Calculated properties

Q: What does r2SCAN+D4 give for the (001) Au$_{3}$AsSe$_{4}$ surface (I-42m, No. 121)?
A: The surface energy per unit area is 0.11 J/m^2.

Q: What does DFT-LDA give for the (105) Cu$_{2}$RuTi$_{2}$ surface (I4/mmm, No. 139)?
A: The surface energy per unit area is 2.47 J/m^2.

Q: What does r²SCAN give for the (210) surface of Fe3Si (Pm-3n)?
A: The surface energy per unit area is 2.22 J/m^2.

Q: What does r²SCAN give for the (012) Fe$_{3}$Mn$_{4}$Mo surface (Fmmm, No. 69)?
A: The surface energy per unit area is 2.24 J/m^2.

Q: What does r2SCAN+rVV10 give for the (10-14) Pb$_{2}$AsI surface (R-3m, No. 166)?
A: The surface energy per unit area is 0.36 J/m^2.

Task: estimate the GGA-PBEsol result for the (111) NiNbAs surface (Pnma, No. 62) (spin-restricted).
Answer: surface energy per unit area 1.87 J/m^2

Q: What does r²SCAN give for the (103) TiCr$_{8}$ZnCu$_{2}$S$_{16}$ surface (P-4m2, No. 115) (remark: may be polar)?
A: The surface energy per unit area is 0.78 J/m^2.

Task: estimate the r2SCAN+D4 result for the (103) surface plane of cyclododecasulfur (S).
Answer: surface energy per unit area 0.13 J/m^2

Task: estimate the r²SCAN result for the (130) Al$_{2}$Fe$_{2}$Mn$_{6}$Nb$_{2}$TaZr$_{2}$ surface (I-4, No. 82).
Answer: surface energy per unit area 2.31 J/m^2

Task: estimate the r²SCAN result for the (10-10) surface plane of niccolite (NiAs) (spin-restricted).
Answer: surface energy per unit area 0.90 J/m^2

Q: What does r²SCAN give for the (210) Sn$_{2}$Al$_{3}$Nb$_{15}$ surface (P4$_{2}$/m, No. 84)?
A: The surface energy per unit area is 2.19 J/m^2.

Task: estimate the r2SCAN+U result for the (211) Ni$_{2}$Cu$_{2}$BaF$_{12}$ surface (Pn-3, No. 201) (remark: perhaps lowered by a distortion).
Answer: surface energy per unit area 0.70 J/m^2

Task: estimate the r²SCAN result for the (101) Nb$_{2}$TaLiN$_{4}$ surface (Pnnm, No. 58).
Answer: surface energy per unit area 2.27 J/m^2

Q: What does r²SCAN give for the (311) surface of Cu4VSe4 (P-43m)?
A: The surface energy per unit area is 0.44 J/m^2.

Task: estimate the r²SCAN result for the (1-10) W$_{2}$Tl$_{2}$O$_{7}$ surface (P-1, No. 2) (remark: perhaps lowered by a distortion).
Answer: surface energy per unit area 0.25 J/m^2

Task: estimate the r²SCAN result for the (210) MnMo surface (Pm-3m, No. 221).
Answer: surface energy per unit area 2.35 J/m^2

Task: estimate the r²SCAN result for the (11-20) surface of ZrMnBe2B2 (P-3m1).
Answer: surface energy per unit area 2.52 J/m^2

Q: What does r²SCAN give for the (0001) CoMn$_{4}$ surface (R-3m, No. 166)?
A: The surface energy per unit area is 1.90 J/m^2.

Q: What does r²SCAN give for the (113) Al$_{6}$MoTi surface (P4/mmm, No. 123)?
A: The surface energy per unit area is 1.80 J/m^2.

Q: What does r²SCAN give for the (10-12) Fe$_{6}$HfSc surface (P-6m2, No. 187)?
A: The surface energy per unit area is 2.35 J/m^2.

Task: estimate the r²SCAN result for the (013) ScSiO$_{2}$N surface (Pna2$_{1}$, No. 33).
Answer: surface energy per unit area 1.00 J/m^2

Task: estimate the r2SCAN+rVV10 result for the (010) surface plane of Mg$_{2}$(CH$_{2}$O$_{2}$N)(BO$_{3}$) (Ama2, No. 40).
Answer: surface energy per unit area 0.63 J/m^2

Task: estimate the r²SCAN result for the (010) Al$_{2}$PbO$_{4}$ surface (Ama2, No. 40).
Answer: surface energy per unit area 1.15 J/m^2

Task: estimate the r²SCAN result for the (114) Mn$_{2}$WB$_{4}$ surface (Immm, No. 71).
Answer: surface energy per unit area 2.16 J/m^2